* In8Te (space group I4/mmm, No. 139): r2SCAN, for the best-conducting or the mean polarisation energy of the lowest-lying plasmon mode for the most conducting or the mean polarization 11.36 eV
* beta-iron monoboride (space group Pnma, No. 62): r2SCAN spin polarization P of the electric current (P < 0 for minority spin) 0.00 %, smallest principal plasma frequency 2.26 eV, ωp (maximum over directions) 3.69 eV, ρλ figure of merit 14.6 10⁻¹⁶ Ω m², best-axis ρλ product 11.5 10⁻¹⁶ Ω m², worst-axis ρλ product 24.5 10⁻¹⁶ Ω m²
* GeLa4SbTe2 (space group P2/m, No. 10): Eliashberg theory (on r2SCAN's linear response, with PBEsol's spin-orbit correction) linear specific heat coefficient γel (r2SCAN, incl. any SOC correction) 6.81 mJ/(mol K²), anisotropic Eliashberg Tc (r2SCAN, with any spin-orbit correction) 0.0 K, total EPC strength 0.19, Tc (isotropic Migdal–Eliashberg) 0.0 K, product λ⟨ω²⟩ of EPC constant and mean square phonon frequency in r2SCAN, with any SOC correction 38 meV², ω_log (r2SCAN, with any SOC correction) 12.9 meV
* Bi2Pb2SeTe4 (space group P-3m1, No. 164): derived from AMSET without the carriers' screening of phonons (r2SCAN's bands fitted to HSE06's, with spin-orbit coupling), and from the phonons' Boltzmann equation (r2SCAN+rVV10) maximum n-type thermoelectric figure of merit at 600 K (κL scaled from 300 K) 0.82
* BeCu2SnTe4 (space group I-4, No. 82): r2SCAN+rVV10 G 28 GPa, elastic modulus (E) 71 GPa
* cadmium(II) sulfide (CdS) (space group P63mc, No. 186): HSE06 formation energy -0.8 eV/atom; vs measured: CdS (greenockite, P63mc): formation enthalpy -161.9 kJ/mol (298.15 K)
* Sc2AsTe (space group R-3m), wavelength: 633, thickness: 10: r2SCAN, from the optical spectrum Drude plasma energy ħω_p 3.73 eV
* Bi3Gd5 (space group P63/mcm, No. 193), gap: HSE06, wavelength: 365, period: 100, width: 30, height: 150: r2SCAN, with independent particles thin-film refractive index (n) at λ = 365 nm 2.78, thin-film extinction coefficient (k) at λ = 365 nm 2.18
* RuAs4 (space group C2221): r2SCAN lattice thermal conductivity along the most conductive direction at room temperature (BTE, r2SCAN) 13.74 W/(m·K)
* C49 HfSi2 (space group Cmcm): the Boltzmann equation for a metal (r2SCAN, scaled by Ziman's formula, with PBEsol's spin-orbit correction) phonon-limited resistivity at 77 K from the Ziman formula (r2SCAN, including any spin-orbit correction) 1.93 μΩ cm
* Hg2Te2Y7 (space group Imm2, No. 44): r2SCAN+rVV10 density 6.72 g cm⁻³, E_hull (compound itself excluded from the hull) 7 meV/atom, atomization energy per atom 4.19 eV/atom, total DOS at the Fermi energy 0.65 per eV per atom
* Fe6Ge6Nb (space group P6/mmm, No. 191): r2SCAN G 92 GPa, elastic modulus (E) 228 GPa
* Al2CuTi (space group P4/mmm, No. 123): r2SCAN with the coupling to phonons linear specific heat coefficient γel (r2SCAN, incl. any SOC correction) 4.73 mJ/(mol K²)
* CsLiZnO2 (space group I-4m2): Boltzmann equation in r2SCAN+rVV10 Wigner coherence term as a fraction of the total lattice thermal conductivity at room temperature (r2SCAN, Boltzmann transport) 2.51 %, ratio of largest to smallest principal lattice thermal conductivity at room temperature from the phonon Boltzmann equation at the r²SCAN level 3.58, lowest principal lattice thermal conductivity at room temperature from the phonon Boltzmann equation with r2SCAN force constants 2.23 W/(m·K), mean fractional phonon linewidth at room temperature from r²SCAN Boltzmann transport calculations 2.70 %, average κL at room temperature (BTE, r2SCAN) 6.07 W/(m·K), mean phonon thermal conductivity κph at room temperature and 50 nm grain size calculated using r2SCAN with van der Waals corrections 4.3 W/(m·K)
* laitakarite (Bi4Se3): optB86b-vdW magnetization M 0.0 μ_B/atom
* CdGe3La2 (space group Pnma, No. 62): r2SCAN formation energy -0.8 eV/atom
* Hf2Te (space group P63/mmc): r2SCAN G 66 GPa, elastic modulus (E) 165 GPa
* BaP2Si (space group C2/c, No. 15), temperature: 600, bands: hse06, carriers: holes, doping: 19: strained cells' levels (r2SCAN, without spin-orbit coupling) hole deformation potential 1.9 eV
* OSbSc2 (space group Pmmn, No. 59): r2SCAN clean-limit coherence length (r2SCAN) 2149 nm, intrinsic London penetration depth 69 nm, r2SCAN product λ⟨ω²⟩ of EPC constant and mean square phonon frequency 273 meV², r2SCAN logarithmically averaged phonon energy ħω_log 18.5 meV
* Ag3Au2 (space group P-1, No. 2): Meep, on r2SCAN wire-grid PER at 193 nm 10.0 dB, transmittance of the wire-grid polariser at a wavelength of 193 nm 23 %
* KCuS (space group Pnma): phonons at Γ and the response to a field (r2SCAN) εs (AMSET input) 5.9, effective polar-mode energy Epo 18 meV
* CuIn3P2Te2 (space group P-4m2, No. 115): r2SCANh magnetization M 0.0 μ_B/atom
* Cu2InBSe4 (space group I-4): r2SCAN density 5.74 g cm⁻³, E_hull (compound itself excluded from the hull) 51 meV/atom, atomization energy per atom 3.66 eV/atom
* CsO12P4Pr (space group P21/c, No. 14): r2SCAN0 (remark: 4f moments left out) magnetization M 0.0 μ_B/atom
* Mo2O8Si (space group P2/c, No. 13): HSE06 HSE06 BTE lattice thermal conductivity κL in the best-conducting direction at room temperature 10.89 W/(m·K)
* AgInS4Zn2 (space group I-42m, No. 121): strained cells' levels (r2SCAN, without spin-orbit coupling) deformation potential constant E1 for electrons 5.1 eV
* CdMg2O3 (space group Immm, No. 71): r2SCAN0, of the electrons alone, at long wavelengths birefringence 0.049, refractive index (RI) 1.852
* Ca3InMg2 (space group P-3m1, No. 164): r2SCAN second-highest principal plasma energy divided by the highest 0.97, α_sol (flat surface) 35 %, light transmittance τv of a layer of thickness 200 nm under daylight illumination 0.00 %, localized surface plasmon resonance quality factor −ε1/ε2 at 555 nm 0.64, 555 nm reflectivity 62 %, reflectance contrast between polarisations at 555 nm 3 points
* YAg4Al2 (space group I4/mmm), (101) surface: r2SCAN surface energy σ 1.2 J m-2
* MnS4Zn3 (space group P3m1, No. 156): r2SCAN+rVV10 formation energy -1.0 eV/atom
* AuLa5Te4 (space group I4/m, No. 87): r2SCAN+rVV10 phonon MFP at 50% of cumulative κL at room temperature from the Boltzmann transport equation with r2SCAN 39.9 nm, four-phonon contribution to the total scattering rate of heat-carrying phonons at room temperature (BTE, r2SCAN) 14.3 %
* Ge2Po (space group Cmcm, No. 63): r2SCAN+D4 magnetization M 0.0 μ_B/atom